First-principles data

Y$_2$RhSn [P2$_1$/m] by r2SCAN meta-GGA -> interband contribution to ε$_2$ at 0.5 eV 48, interband contribution to ε$_2$ at 0.75 eV 45, interband contribution to ε$_2$ at 1 eV 39, interband contribution to ε$_2$ at 1.25 eV 32, interband contribution to ε$_2$ at 1.5 eV 24, interband contribution to ε$_2$ at 2 eV 16
Rh$_3$SnBi$_2$ [Cmcm] by r2SCAN meta-GGA -> Bi 6s orbital occupancy per atom 1.7, bismuth 6s band centre (filled states only, Fermi level at zero) -11.50 eV, Bi 6p orbital occupancy per atom 3.0, bismuth 6p band centre (filled states only, Fermi level at zero) -3.67 eV
CaYSn$_6$ [P4/mmm] by r2SCAN meta-GGA -> L* 91, CIE 1976 a* coordinate 0.00, color parameter b* 4, colour coordinate C* (CIELAB) 4
Rb2HfF6 [P-3m1] by r2SCAN meta-GGA -> compression modulus 28 GPa